First-principles data

Task: estimate the r2SCAN on HSE06 geometries result for the (Nb$_{\mathrm{Hf}}$–Zr$_{\mathrm{Hf}}$) defect complex in monoclinic hafnia (space group P2$_{1}$/c, monoclinic) (charge -1, spin 1, about C1 symmetry, nucleus: Hf with 7 O at 2.04 to 2.26 Å, 3.41 Å from the atom with the most spin).
Answer: net spin on the atom (in its Voronoi cell) 0.012 electrons

Task: estimate the HISS result for an O vacancy near the amorphous Al$_{2}$O$_{3}$/β-Ga$_{2}$O$_{3}$($\bar{2}$01) interface (3.4 Å into the amorphous Al2O3 from interface 1, at a site bonded to 3 Al, Fermi level at the VBM of β-Ga2O3, against O2 molecules) (remark: one site in one model; a lower structure may be missing; not checked against measurements).
Answer: formation energy (charge +2) -3.48 eV

Q: What does HISS give for the Al$_{\mathrm{Hf}}$ defect in HfZrO$_{4}$ (HZO) (space group Pc, monoclinic) (total magnetic moment 1 μB for q = 0 and 0 μB for q = -1) (remark: the same atoms are lower as another defect; such barriers missed their lab check, and real ones can be far lower)?
A: The classical capture barrier from the configuration-coordinate curves (electron capture at charge 0) is 2.00 eV and the Marcus capture barrier (electron capture at charge 0) is 1.68 eV.

Task: estimate the r2SCAN+rVV10 result for H-terminated 4H-SiC(000$\bar{1}$) (one H per top C) with 6.1 H per nm² replaced by Br (0.98 nm² surface cell) (remark: from a provisional projection; on the hexagonally stacked one of this polytype's two terraces).
Answer: mean Br-C ICOHP (added Br bonded to 1 C) -5.82 eV and mean Br-C bond order ICOBI (added Br bonded to 1 C) 0.92

Task: estimate the r2SCAN on HSE06 geometries result for the (Nb$_{\mathrm{Zr}}$–Sr$_{\mathrm{Zr}}$) defect complex in monoclinic zirconium dioxide (charge -2, spin 1/2, about C1 symmetry, nucleus: Nb with 7 O at 1.94 to 2.29 Å, part of the defect and with the most spin) (remark: not checked against measurements).
Answer: quadrupole coupling eQVzz/h of ⁹³Nb -101 MHz

Q: What does r2SCAN+rVV10 on r2SCAN geometries give for a-SiO$_{2}$ (low density) containing one interstitial Mo atom (+1 charge state, average over supercells) (remark: not checked against measurements; the glass is a bond-switching model)?
A: The barrier to migrate 10 Å from its lowest site is 0.79 eV.

Q: What does r2SCAN+rVV10 give for the reaction O(surface) + 1/2 S2(g) → S(surface) + 1/2 O2(g) on initially bare bixbyite Y2O3(111), after replacing 0.5 O per nm² by S (1.94 nm² cell) (remark: not checked against measurements)?
A: The mean reaction energy (from zero up to this coverage) is 1.32 eV.

Q: What does HSE06-D3(BJ)//r2SCAN+rVV10 with a ωB97M-V cluster correction give for the etch step (*Si)2(*SiH)Si• + SF6(g) → (*Si)2(*SiH)SiF + SF5(g) (the dangling bond taking F from SF6) on (100) silicon with a 2×1 dimer reconstruction and every dimer atom singly H-terminated (1.18 nm² surface cell) (remark: r2SCAN+rVV10 missed its lab check on barriers; semilocal DFT tends to lower or remove radicals' barriers)?
A: The activation barrier (from the adsorbed state) is 0.73 eV, the transition-state energy (relative to the separated reactants) is 0.51 eV, the reverse barrier (from the adsorbed products) is 2.21 eV and the overall barrier (largest rise from any state to a later one, desorption included) is 0.73 eV.